Computed values

We ran r2SCAN ΔSCF on r2SCAN+rVV10 geometries on a C atom (bonded to H and 2 C, and to Ru of the surface; one of 2 alike) of intact adsorbed thiophene on bare Ru(0001) surface (at a coverage of 0.99/nm²) (remark: not checked against measurements; at best metastable, as a reacted form is lower) and found that its core-level C 1s binding-energy shift (relative to C bonded to H and 2 C in gaseous thiophene, after adding the adsorbate-free surface's work function) is -1.00 eV, its initial-state part of the C 1s shift (relative to C bonded to H and 2 C in gaseous thiophene, after adding the adsorbate-free surface's work function) is 2.04 eV and its final-state (screening) part of the C 1s shift (relative to C bonded to H and 2 C in gaseous thiophene, after adding the adsorbate-free surface's work function) is -3.04 eV.
We ran HSE06 ΔSCF on r2SCAN+rVV10 geometries on a C atom (in C9H27N3Sn; bonded to 3 H and N; one of 6 alike) of reacted Sn(iPr)(NMe2)3 (turned into C9H27N3Sn (with H2 from the slab, on O)) on α-cristobalite SiO<sub>2</sub>(101) surface with 4.9 single silanol groups per nm² (at a coverage of 0.61/nm²) (remark: not checked against measurements; other products may be lower) and found that its core-level C 1s binding-energy shift (relative to C bonded to 3 H and N in gaseous Sn(iPr)(NMe2)3) is 0.88 eV.
When a C atom (bonded to 2 H, O and C; one of 4 alike) of intact adsorbed Si(OEt)4 on bare, unpassivated (0001) surface of the α polymorph of Al<sub>2</sub>O<sub>3</sub> (at a coverage of 0.73/nm²) is calculated with r2SCAN ΔSCF on r2SCAN+rVV10 geometries (remark: not checked against measurements), the core-level C 1s binding-energy shift (relative to C bonded to 2 H, O and C in gaseous Si(OEt)4) is 0.13 eV, the initial-state part of the C 1s shift (relative to C bonded to 2 H, O and C in gaseous Si(OEt)4) is 1.03 eV and the final-state (screening) part of the C 1s shift (relative to C bonded to 2 H, O and C in gaseous Si(OEt)4) is -0.90 eV.
We ran r2SCAN ΔSCF on r2SCAN+rVV10 geometries on a C atom (in C8H10O2Ru; bonded to 3 C and Ru; one of 2 alike) of reacted tricarbonyl(2,3-dimethylbutadiene)ruthenium (split into C8H10O2Ru (on Mo) and CO (on Mo)) on bare Mo(110) surface (at a coverage of 0.89/nm²) (remark: not checked against measurements; other products may be lower; a charge-transfer final state, so the main line may lie higher) and found that its core-level C 1s binding-energy shift (relative to C bonded to 3 C and Ru in gaseous Ru(dmbd)(CO)3, after adding the adsorbate-free surface's work function) is -1.65 eV and its final-state (screening) part of the C 1s shift (relative to C bonded to 3 C and Ru in gaseous Ru(dmbd)(CO)3, after adding the adsorbate-free surface's work function) is -2.04 eV.
We ran HSE06 ΔSCF on r2SCAN geometries on C on O's site next to C on O's site in monoclinic HfO2 in P21/c (charge -2, on the O site with 4 Hf at 2.14 to 2.25 Å and the O site with 3 Hf at 2.04 to 2.14 Å, atom: C with 1 C at 1.55 Å and 4 Hf at 2.11 to 2.25 Å, part of the defect) (remark: such values missed their lab check) and found that its C 1s core-level shift with respect to the carbon interstitial in the +4 charge state is -10.91 eV.
When a C atom (in C2H6Al; bonded to 3 H and Al; one of 2 alike) of reacted AlMe3 (split into C2H6Al (on Si) and CH3 (on Si)) on clean Si(100)-p(2×2) with buckled dimers (at a coverage of 0.85/nm²) is calculated with PBEsol ΔSCF on r2SCAN+rVV10 geometries (remark: not checked against measurements; other products may be lower), the C 1s binding energy shift relative to C bonded to 3 H and Al in gas-phase trimethylaluminum is -1.39 eV.